a polar o-phase (Pca21) ZrO$_2$ (001) film with 2 layers of metal ions and vacuum on both sides (polar axis along c, F⁻ added to the positive face and F substituted for O on the negative face, 1 of each per 27 Å² cell, face polarity as cut) was studied in r2SCAN+rVV10 (remark: not checked against measurements), where its energy of the parent bulk crystal relative to the bulk monoclinic (P21/c) phase equals 34.8 meV per cation.
Within GGA-PBEsol, cubic nickel diphosphide (crystal structure from r2SCAN) (remark: it has a gap, or nearly one, in some functional, so may be no metal) is found to have a G/A (ballistic) across (001) of 0.0862 ×10¹⁵ S/m², a G/A (ballistic) across (110) of 0.0855 ×10¹⁵ S/m² and a G/A (ballistic) across (111) of 0.0853 ×10¹⁵ S/m².
Within ωB97M-V/C-PCM//B3LYP-D4, the aqueous cleavage of the Si-O bond of SiF2-O in the ring SiF2O(SiH2O)4 (a cluster model of SiO2) by acid hydrolysis with H3O⁺ (3 further explicit waters, etchant at 1 mol/L, associative path) (remark: this method missed its lab check; probably too high, as the hydronium must stay beside the bond) is found to have an activation free energy at 25 °C (largest rise from the reactants or any earlier minimum) of 91.4 kJ mol⁻¹ and a log₁₀(k$_{TST}$/s⁻¹) per bond (25 °C, [etchant] = 1 M) of -3.2.
Within ωB97M-V/SMD//B3LYP-D4, the cleavage of the Si–C bond in Si(OH)$_3$-CH$_2$CH$_2$SiH$_3$ (model cluster for SiC or SiCO) by aqueous F⁻ (explicit solvation by 3 further H2O, 1 mol dm⁻³ etchant, by an associative mechanism) (remark: this method missed its lab check) is found to have an activation free energy at 25 °C (largest rise from the reactants or any earlier minimum) of 166.2 kJ mol⁻¹, a log₁₀(k$_{TST}$/s⁻¹) per bond (25 °C, [etchant] = 1 M) of -16.3 and a log k$_2$ (Eyring, per bond, k$_2$ in M⁻¹ s⁻¹, 25 °C, infinite dilution) of -16.3.
a 1,5-cyclooctadiene (cod) adlayer on Ru(0001) (1.59 nm² cell, cod: 1,5-cyclooctadiene) was studied in rev-vdW-DF2, where its φ (coverage 3.1 nm⁻²) equals 3.41 eV and its Δq$_{Bader}$ per adsorbate (mean, negative for electron gain) at 3.1 nm⁻² equals -0.37 e.
Within PBE0-D3(BJ), the gas-phase reaction Nb(CH3O)5 → NbO(CH3O)4 + CH3 (remark: not checked against measurements) is found to have a Δ$_r$H(298 K) of 342.7 kJ mol⁻¹ and a ΔS$_{rxn}$ (298 K, 1 bar) of 176 J/(mol K).
Pt$_8$Ti [#139] was studied in PBEsol + Boltzmann transport (remark: the same calculation in r2SCAN missed its lab check), where its electron mean free path λ along a at 295 K, from the ρλ product and the phonon-limited resistivity equals 6.81 nm, its electron mean free path λ along c at 295 K, from the ρλ product and the phonon-limited resistivity equals 6.85 nm, its current-weighted electron mean free path along the a axis at 295 K equals 8.44 nm and its current-weighted electron MFP along c at 295 K equals 8.40 nm.
Within r²SCAN, a pair made of B replacing C and a missing C atom (B$_{C}$–V$_{C}$) in 4H-carborundum (4H structure, charge state -1, at the carbon site coordinated by 4 silicon atoms at 1.89 Å) (remark: such values missed their lab check; the frozen core may make Si's shifts 10 to 20% too large) is found to have an initial-state Si 2p core-level binding energy shift relative to the pristine crystal for an atom 1.2 Å from the defect center of -0.88 eV, an initial-state Si 2p BE shift vs. pristine bulk (one atom at 2.3 Å from the defect center, lower-valued of 2 distinct environments there) of -0.24 eV, an initial-state Si 2p core-level shift (CLS, binding-energy scale) from pristine bulk for one atom in the shell 2.3 Å from the defect center, higher in value of the shell's 2 site classes of -0.17 eV, a ΔE$_B$(Si 2p) relative to the perfect crystal (initial state, mean of 2 atoms 2.5 Å from the defect centre) of -1.04 eV, an initial-state Si 2p core-level binding energy shift relative to the pristine crystal for an atom 3.1 Å from the defect center of -0.30 eV and an initial-state Si 2p core-level binding energy shift relative to the pristine crystal for an atom 3.3 Å from the defect center of -0.83 eV.